r²SCAN+rVV10 run on fluorinated α-Al2O3(0001), θ(F) = 15.3 nm⁻², ligand transfer F* + In(CH3)3 → CH3* + InF(CH3)2, which hands CH3 to a top Al atom (originally bonded to 3 O and 3 F), 1.37 nm² cell finished: r(C-Al) at the TS, bond formed = 2.22 angstrom, r(In-F) at the TS, bond formed = 2.41 angstrom, r(In-C) at the TS, bond broken = 2.36 angstrom, r(F-Al) at the TS, bond broken = 1.78 angstrom, ω_imag at the TS, lower bound on its absolute value = 82 1/cm